DFT results

Within revM11, Ag2HgBr2I2 (P1) (+0.75% biaxial strain in the (010) plane) is found to have a calculated energy gap of 6.69 eV.